Simulation summary

Within GGA-PBE, Cd4GeSiO8 [I-4] is found to have a computed smallest direct gap of 1.408 eV.